crystal	space group	system	method	remark	result
monoclinic hafnium oxide	-	Lu_Hf–Lu_Hf complex, total spin moment of 0 μB in the 0 charge state and 1 μB in the -1 charge state, with a metastable structure in the -1 charge state	HISS	one charge is never the lowest (negative U); from an extrapolated curve; such values missed their lab check	relaxation energy (charge 0, from the geometry of charge -1) 3.69 eV
subsurface interstitial O under the Si/Ti-terminated TiSi(210) surface	-	axes b < c < a, the most weakly bound atom of an adsorbed layer of 10.3 O atoms/nm² (10 per cell), with the others left on the surface, most stable site up to 2.15 Å deep	BEEF-vdW on rescaled rev-vdW-DF2 geometries	the same calculation in rev-vdW-DF2 missed its lab check on pure metals	energy relative to O on the surface -0.28 eV
Al2O3 on (0001) GaN	-	Ga atom (bonded to 3 N at 1.91 to 1.93 Å and 1 O at 1.99 Å; 3.9 Å from the defect's centre; 0.9 Å into the GaN from the interface at the Ga face (0001) of GaN) at an O vacancy with added H (charge +3; 2.7 Å into the amorphous Al2O3 from the interface at the Ga face (0001) of GaN) in a stack	HSE06 ΔSCF	atoms' shifts narrowly missed their lab check; one small model of the interface; the glass has partly ordered; includes a wider rearrangement of the stack; atoms move off their sites; the passivant doesn't stay bonded at the defect	core-level Ga 2p binding-energy shift (relative to the mean line inside the GaN without the defect) 1.27 eV
surface reaction CHCH(CH)O_ads → CHCHO_ads + CH_ads over Rh(100)	-	-	rev-vdW-DF2	-	C-C distance in the transition state (breaking bond) 1.83 Å; magnitude of the transition state's imaginary frequency (rigid slab) 594 cm-1; net Bader charge on the adsorbate in the transition state -0.84 e; zero-point correction to the forward barrier -0.08 eV
gas-phase oxidative addition of H2O to Mo(C6H6)(CO)2 to form MoH(C6H6)(OH)(CO)2	-	-	ωB97X-D3(BJ)	-	activation entropy at 298 K and 1 bar (from separated reactants, singlet path) -144.4 J/(mol K); zero-point contribution to the activation enthalpy (from separated reactants, singlet path) -3.8 kJ/mol
HNMe2 adsorbed on fluorinated anatase TiO2(001), with 4.7 terminal F per nm²	-	molecular adsorption, coverage 0.78 nm⁻²	r2SCAN+rVV10	the real surface's reconstruction is left out	shortest bond from adsorbate N to surface Ti 2.18 Å; largest change in C-N bond length on adsorption 0.028 Å; largest change in C-H bond length on adsorption -0.010 Å
Ru (ruthenium)	P63/mmc	periodically ordered alloy containing 1 As_Ru per 16 Ru lattice sites, charge-neutral Ru15As cell with P-6m2 symmetry, under [0001] uniaxial tensile stress, remaining stresses zero	r2SCAN meta-GGA	run without spin, though a magnetic state lies lower at the highest stress	transverse strain (perpendicular to the load and to [2-1-10], at 1% tensile strain) -0.3 %; transverse strain (perpendicular to the load and to [2-1-10], at 2.5% tensile strain) -0.6 %; transverse strain (perpendicular to the load and to [2-1-10], at 5% tensile strain) -1.1 %; transverse strain (perpendicular to the load and to [2-1-10], at 7.5% tensile strain) -1.6 %; transverse strain (perpendicular to the load and to [2-1-10], at 8.8% tensile strain) -1.8 %; transverse strain (perpendicular to the load and to [2-1-10], at 10% tensile strain) -2.0 %
gas-phase ion-pair formation e⁻ + Co(CO)2(NO)(NMe3) → Co(CO)2(NO)⁻ + NMe3⁺ + e⁻	-	-	PBE0-D3(BJ)//ωB97X-D3(BJ)	not checked against measurements	thermochemical threshold energy at 0 K 6.90 eV
wurtzite zinc monoxide	-	technetium on the zinc site, charge q = +1, electron spin 2, symmetry ≈ Cs	PBEsol on HSE06 geometries	-	net spin on all the O atoms 0.83 electrons; net spin on all the Tc atoms 2.94 electrons; net spin on all the Zn atoms 0.23 electrons
alpha-alumina	R-3c	H_i–Zn_Al complex, charge -1, spin 1/2, about C3 symmetry, nucleus: H with 1 Zn at 1.77 Å and 1 Al at 1.95 Å, part of the defect and with the most spin	r2SCAN on HSE06 geometries	this charge is never the stable one	isotropic ¹H hyperfine coupling a 1375 MHz; axial ¹H hyperfine coupling b (A∥ = a + 2b) 6.29 MHz; net spin on the atom (in its Voronoi cell) 0.622 electrons
bare monoclinic ZrO2(-111)	-	ordered monolayer of the alcohol C10H5F17O (R-OH → RO* + H*, R = 1H,1H,2H,2H-perfluorodecyl, H* on a surface anion), 2.25 molecules per nm², 1 per cell	BEEF-vdW on rev-vdW-DF2 geometries	this kind of calculation missed its lab check; such changes were mostly too negative	change in work function on coating (the step in the vacuum level, with no band bending) -0.94 eV
Hf(NEtMe)4 adsorbed on α-cristobalite SiO2(101) with 4.9 F per nm²	-	coverage 0.61 per nm², intact	r2SCAN+rVV10	-	net Bader charge on the adsorbate 0.12 e; vacuum level shift on adsorption -0.95 eV
adsorbate-free Pt (111) facet	-	N atom (in C6H18N3Si; bonded to 2 C and Si, and to Pt of the surface; one of 2 alike) of reacted SiH(NMe2)3 (split into C6H18N3Si (on Pt) and H (on Pt)), surface concentration Γ = 0.94 nm⁻²	r2SCAN+rVV10	other products may be lower	bond length N-C 1.48 Å; bond length N-Si 1.83 Å; bond length N-Pt (to the surface) 2.18 Å; height above the adsorbate-free surface's top heavy atom 2.3 Å
Al(N(CH3)2)3 adsorbed on Al-terminated θ-CuAl2(001) precovered with 2.2 acac per nm²	-	1.83 nm² cell, acac: acetylacetonate	rev-vdW-DF2	this method missed its lab check on clean surfaces; the surface itself rearranges; the layer rearranges into a higher form than its reference, and a lower one may exist; the layer has a lower arrangement that the search missed	adsorption energy (negative if bound) -1.37 eV; change in adsorption energy from the clean surface (positive if weaker) 1.31 eV
diamond-cubic germanium	Fd-3m	W_Ge defect, net magnetization 2 μB (q = 0), 1 μB (q = -1)	HSE06 hybrid DFT	the spin is unsure; such values missed their lab check	relaxation energy (charge 0, from the geometry of charge -1) 0.06 eV; Huang Rhys factor (charge 0, from the geometry of charge -1) 3.0; effective phonon energy (charge 0, along the 0/-1 configuration coordinate) 19 meV; relaxation energy (charge -1, from the geometry of charge 0) 0.06 eV; Huang Rhys factor (charge -1, from the geometry of charge 0) 3.0; effective phonon energy (charge -1, along the 0/-1 configuration coordinate) 20 meV
amorphous In-Ga-Zn-O (In:Ga:Zn = 2:1:3)	-	O atom (bonded to 3 In and 1 Zn; 3.25 Å from the defect) at interstitial H (charge -1; as H on metal; nearest metals Ga at 1.6 Å, In at 2.1 Å, In at 2.9 Å, Zn at 3.4 Å and Ga at 3.7 Å)	HSE06 on r2SCAN geometries	such values missed their lab check; a learned potential made the glass; usually not the lowest form at this charge; includes a lasting rearrangement of the glass; the sign means little, as η is near 1	quadrupole coupling C_Q of ¹⁷O 4.35 MHz